Simulation summary

Compound  Case  Method  Remark  Shortest bond length Al-Al [Å]  Longest bond length Al-Al [Å]  Bond length Al-Ga (to the adsorbate) [Å]
clean Al(111) surface  surface Al atom (bonded to 9 Al, and to Ga of the adsorbate; level with the adsorbate-free surface's top heavy atom; one of 3 alike) beside the adsorbed product of the step GaMe3 → GaMe2* + Me*, adsorbate coverage of 0.91 per nm²  r2SCAN+rVV10  the product may have lower forms  2.78  2.89  2.81